Ge2P3SbZn2 (C2) by AM05 -> hole eff. mass (directional harmonic avg.) 0.149 mₑ
hP16-tungsten triboride, neutral vacant B site (VB), 48-atom supercell, B-rich conditions by r2SCAN meta-GGA -> formation energy 2.35 eV
C2GeTi4Zn (P-6m2), (11-20) slab, film thickness 4.6 Å by DFT-LDA -> work function φ 3.61 eV
AsS2Sb2 (C2/m), As-site Pb (PbAs), substitution level 1/6 by r2SCAN+D3(BJ) -> lattice parameter a 11.01 Å, b lattice parameter 3.989 Å, lattice constant c 12.45 Å, average nearest-neighbor distance at the 3-coordinate dopant site 2.875 Å, volume change per atom 2.005 %